crystal; space group; case; functional; remark; result
diamond (carbon); -; nearest-neighbor V_C–Al_C pair, charge -2, spin 1/2, about C2h symmetry, nucleus: C with 3 C at 1.51 to 1.53 Å and 1 Al at 2.00 Å, 2.72 Å from the atom with the most spin, mean of 2 alike; r2SCAN on HSE06 geometries; in a test radical the isotropic part was over 25% off the all-electron value; "A_iso(¹³C) -4.57 MHz; dipolar part of the ¹³C hyperfine interaction, (A∥ − A_iso)/2 -0.12 MHz"
4H-silicon carbide; -; Ir_Si, 4H polytype, charge -1, spin 1, on the hexagonal site of Si, about Cs symmetry, nucleus: C with 4 Si at 1.88 to 1.90 Å, 4.75 Å from the atom with the most spin; r2SCAN on HSE06 geometries; "the ground state is unsure; in a test radical the isotropic part was over 25% off the all-electron value"; "A_iso(¹³C) 11.3 MHz; dipolar part of the ¹³C hyperfine interaction, (A∥ − A_iso)/2 1.06 MHz"
monoclinic HfO2; P21/c; C on O's site next to Nb on Hf's site, charge +2, spin 1/2, on the O site with 3 Hf at a mean 2.08 Å, about C1 symmetry, nucleus: C with 1 O at 1.40 Å, 1 Nb at 2.02 Å and 1 Hf at 2.30 Å, part of the defect and with the most spin; DD-PBE0 on HSE06 geometries; -; "A_iso(¹³C) 78.8 MHz; dipolar part of the ¹³C hyperfine interaction, (A∥ − A_iso)/2 57.7 MHz; N↑ − N↓ in the atom's Voronoi cell 0.637 electrons"
h-BN; P63/mmc; C on B's site next to C on N's site, at the measured lattice, charge -1, spin 1/2, about C2v symmetry, nucleus: C with 1 C at 1.40 Å and 2 N at 1.41 to 1.42 Å, part of the defect and with the most spin; r2SCAN on HSE06 geometries; in a test radical the isotropic part was over 25% off the all-electron value; "A_iso(¹³C) 97.8 MHz; dipolar part of the ¹³C hyperfine interaction, (A∥ − A_iso)/2 54.0 MHz"
corundum (aluminum oxide); -; nearest-neighbor V_Al–C_Al pair, charge +1, spin 3/2, about C1 symmetry, nucleus: C with 3 O at 1.28 to 1.29 Å, part of the defect, 6.88 Å from the atom with the most spin; r2SCAN on HSE06 geometries; "a state with opposed spins is lower; the ground state is unsure; in a test radical the isotropic part was over 25% off the all-electron value"; "A_iso(¹³C) -0.02 MHz; dipolar part of the ¹³C hyperfine interaction, (A∥ − A_iso)/2 0.24 MHz"